{"formula": "a shorted capacitor of polar (Pca21) HfO2 (001) between Mo(110) electrodes", "case": "8 cation planes thick, bcc Mo strained to fit the film, abrupt single-domain model, polarization counted from cubic fluorite, with 1/2 O removed and 1/2 N added for each outermost cation at its top interface, polarized toward the top interface, planes counted from the interface that the polarization points away from", "xc": "r2SCAN+rVV10", "remark": "not checked against measurements", "average Bader charge of the cations in cation plane 7 [e]": 2.64, "average Bader charge of the cations in cation plane 8 [e]": 2.24}